Computed values

Task: estimate the r²SCAN+rVV10 with HSE06 band edges result for Sn on B's site in h-BN in P63/mmc (remark: the host's gap may be too narrow; this method missed its lab check).
Answer: transition level above valence band (+1/0) 2.23 eV, transition level below conduction band (+1/0) 3.29 eV, transition level above valence band (0/-1) 2.72 eV and transition level below conduction band (0/-1) 2.79 eV

Task: estimate the r²SCAN with HSE06 band edges result for the tantalum interstitial in monoclinic ordered In0.125Al0.875N in Cm, #8 (atomically ordered alloy) (remark: a lower state may be missing; spin-orbit coupling matters here, and is left out; less sure for a partly filled d or f shell; a charge may not be stable; the host's gap may be too narrow).
Answer: transition level above valence band (+2/+1) 3.50 eV, transition level below conduction band (+2/+1) 1.03 eV, transition level above valence band (+1/0) 3.60 eV and transition level below conduction band (+1/0) 0.93 eV